At the GFN1-xTB (tight binding) level, the Pd-Cd compound Pd7Cd (Fm-3m) shows a bulk modulus of 124 GPa.
At the PET-OMat-S (machine-learned potential) level, the Ta-Ti-Ru compound TaTi2Ru (P4/mmm) shows a bulk modulus of 170 GPa.
According to PBEsol, Nb4MoC2N3 (P-6m2) has a bulk modulus of 333 GPa.
According to PBEsol, wurtzite AlP (P63mc) has a bulk modulus of 87 GPa. Measurements on AlP (F-43m) find a bulk modulus of 95 GPa.
At the PET-MAD-S 1.6 (machine-learned potential) level, LaSrPSe (R3m) shows a bulk modulus of 52 GPa.
According to PBEsol, tungsten(IV) oxide (WO2) (Fm-3m) (at 10 GPa) has a bulk modulus of 372 GPa.
At the PET-OMAD-S (machine-learned potential) level, B2CSe (I-42d) shows a bulk modulus of 198 GPa.
At the HSE06 level, the sodium barium platinum oxide Na2BaPtO4 (I-4m2) shows a bulk modulus of 66 GPa.
According to vdW-DF2, the zinc cadmium telluride Zn2Cd3Te5 (I-4m2) has a bulk modulus of 34 GPa.
At the MACE-MPA-0 (machine-learned potential) level, Au2SbTe (Amm2) shows a bulk modulus of 35 GPa.
At the PBEsol level, Ti2AgPtGa2 (P-6m2) shows a bulk modulus of 153 GPa.
At the MACE-MPA-0+D3(BJ) (machine-learned potential) level, ZnLuPO (R-3m) shows a bulk modulus of 121 GPa.
At the optB88-vdW level, silver tetraiodocadmate (Ag2CdI4) (P-42m) shows a bulk modulus of 19 GPa.
According to PBEsol, In6PAs4Sb (Pmm2) has a bulk modulus of 55 GPa.
According to PET-MAD-S 1.6 (machine-learned potential), the tin zirconium chloride SnZrCl6 (R-3) has a bulk modulus of 18 GPa.
At the PBEsol level, the barium platinum copper antimonide Ba2PtCuSb2 (P-6m2) shows a bulk modulus of 58 GPa.
At the HSE06+D3(BJ) level, Y3LaO4Br2I2 (I4mm) shows a bulk modulus of 43 GPa.
At the rev-vdW-DF2 level, Pb5SnTe6 (C2/m) shows a bulk modulus of 39 GPa.
At the HSE06 level, Ag2UO4 (I4/mmm) shows a bulk modulus of 96 GPa.
According to PET-OMat-S (machine-learned potential), Ti2TaMo3 (P4mm) has a bulk modulus of 173 GPa.
According to PBEsol, Sn3Pb3Si2 (P3m1) has a bulk modulus of 42 GPa.
According to HSE06, the zirconium titanium silicide ZrTi2Si2 (P4/mbm) has a bulk modulus of 149 GPa.
According to HISS, the Nb-Cu-Sn compound Nb4CuSn (I422) has a bulk modulus of 189 GPa.
At the PBEsol level, the Sr-Cu-Zn-In compound SrCuZn2In (Imm2) shows a bulk modulus of 60 GPa.